{"formula": "Ge1 Mg1 O6 Y2", "sg": "P2_1/c", "xc": "PBE", "density ρ [g/cc]": 5.46, "decomposition energy (negative if stable) [meV per atom]": 22, "cohesion energy [eV/atom]": 6.08}
{"formula": "CaRh2Al2", "sg": "P-3m1", "xc": "PBE", "density ρ [g/cc]": 4.99, "decomposition energy (negative if stable) [meV per atom]": 382, "cohesion energy [eV/atom]": 4.52, "Fermi-level density of states [per eV per atom]": 0.45}
{"formula": "Fe2 Ga1 Li1", "sg": "I4/mmm", "xc": "r²SCAN", "density ρ [g/cc]": 6.35, "cohesion energy [eV/atom]": 3.45, "Fermi-level density of states [per eV per atom]": 0.407}
{"formula": "inverse trirutile Mn2TeO6", "sg": "P4_2/mnm", "xc": "r²SCAN", "density ρ [g/cc]": 5.69, "decomposition energy (negative if stable) [meV per atom]": 47, "cohesion energy [eV/atom]": 4.52, "measured": "density 5.72 g/cm³ (trirutile, powder, X-ray density)"}
{"formula": "B2 Mn1 Ta1", "sg": "Pmc2_1", "xc": "r²SCAN", "density ρ [g/cc]": 10.64, "decomposition energy (negative if stable) [meV per atom]": 82, "cohesion energy [eV/atom]": 6.49, "Fermi-level density of states [per eV per atom]": 0.29}
{"formula": "As1 Mn3 Sb2", "sg": "Cmcm", "xc": "r²SCAN", "density ρ [g/cc]": 6.64, "decomposition energy (negative if stable) [meV per atom]": 7, "cohesion energy [eV/atom]": 3.24, "Fermi-level density of states [per eV per atom]": 0.41}
{"formula": "Be8 Ni5 V3", "sg": "I4/mmm", "xc": "r2SCAN+rVV10", "density ρ [g/cc]": 5.69, "cohesion energy [eV/atom]": 4.68}
{"formula": "F7 Na3 U1", "sg": "P4_1", "xc": "r2SCAN+U", "density ρ [g/cc]": 4.41, "decomposition energy (negative if stable) [meV per atom]": 44, "measured": "F7 Na3 U1 (tetragonal, I4/mmm): density 4.49 g/cm³"}
{"formula": "Ca1 Ge1 Se2", "sg": "R-3m", "xc": "r²SCAN", "density ρ [g/cc]": 4.57, "decomposition energy (negative if stable) [meV per atom]": 119, "cohesion energy [eV/atom]": 3.92}
{"formula": "La2SiCl2", "sg": "P-3m1", "xc": "r²SCAN", "density ρ [g/cc]": 4.10, "decomposition energy (negative if stable) [meV per atom]": 8, "cohesion energy [eV/atom]": 4.91}
{"formula": "B2 C1 La1 Os2", "sg": "I4/mmm", "case": "nonmagnetic calculation", "xc": "r²SCAN", "density ρ [g/cc]": 11.60, "cohesion energy [eV/atom]": 6.95, "Fermi-level density of states [per eV per atom]": 0.61}
{"formula": "kroehnkite Na2Cu(SO4)2·2H2O", "xc": "r²SCAN", "density ρ [g/cc]": 2.94, "cohesion energy [eV/atom]": 4.08, "measured": "density 2.95 g/cm³ (kroehnkite, calculated from X-ray cell)"}